Simulation summary

| crystal | space group | system | method | remark | result |
|---|---|---|---|---|---|
| ordered Hf0.5Zr0.5O2 | Pc | (Ta(Hf)–La(Zr)) defect complex, polar o-phase, (001) planes stacked Hf/Zr/Hf/Zr, q = -1, spin state S = 1/2, local symmetry ~C1 | HSE06 | - | net spin magnetization summed over all Hf sites 0.01 electrons; net spin magnetization summed over all La sites 0.00 electrons; net spin magnetization summed over all O sites 0.23 electrons; net spin magnetization summed over all Ta sites 0.69 electrons; net spin magnetization summed over all Zr sites 0.07 electrons |
| polar orthorhombic HfO2 | Pca21 | In(Hf), spin-1/2 center with charge 0 and roughly C1 symmetry | DD-PBE0 on HSE06 geometries | a lower, rearranged state exists; the electron may be partly the host's own | net spin magnetization summed over all Hf sites -0.04 electrons; net spin magnetization summed over all In sites 0.00 electrons; net spin magnetization summed over all O sites 1.03 electrons |
| m-ZrO2 | - | (Si(Zr)–Hf(Zr)) defect complex, spin-1/2 center with charge -1 and roughly C1 symmetry | r²SCAN on HSE06 geometries | - | net spin magnetization summed over all Hf sites 0.01 electrons; net spin magnetization summed over all O sites 0.33 electrons; net spin magnetization summed over all Si sites 0.61 electrons; net spin magnetization summed over all Zr sites 0.05 electrons |
| rock-salt MgO | - | Hf(Mg), charge +1, spin 1/2, about D4h symmetry | DD-PBE0 on HSE06 geometries | - | net spin magnetization summed over all Hf sites 0.65 electrons; net spin magnetization summed over all Mg sites 0.06 electrons; net spin magnetization summed over all O sites 0.28 electrons |